Computed values

1. PH$_3$ on the GaN(0001) surface with three Cl atoms per four top-layer Ga, coverage 0.95 per nm², reacted: its P on 1 Ga, Cl came loose from the slab, and in the surface 6 Ga-Cl bonds opened and 2 Ga-Cl bonds formed: RPBE-D3//r2SCAN+rVV10 (remark: not checked against measurements; the slab has an unscreened polarization field; other products may be lower) reactive adsorption energy E$_{ads}$ vs. gas-phase adsorbate (more negative = stronger binding) -0.49 eV
2. CF3 adsorbed on Si(111), with one H on each top Si atom, coverage 0.87 per nm², reacted: CHF3 (with H from the surface, unbound): rev-vdW-DF2//r2SCAN+rVV10 (remark: not checked against measurements; other products may be lower) reactive adsorption energy E$_{ads}$ vs. gas-phase adsorbate (more negative = stronger binding) -1.34 eV
3. WF$_6$ on unpassivated amorphous HfO$_2$, coverage 0.84 per nm², reacted: split into WF5 (on Hf and O) and F (on Hf), 1 W-F bond opened: ωB97M-V//r2SCAN+rVV10 (remark: not checked against measurements; one small patch, and a learned potential made the glass; other products may be lower) reactive adsorption energy E$_{ads}$ vs. gas-phase adsorbate (more negative = stronger binding) -3.44 eV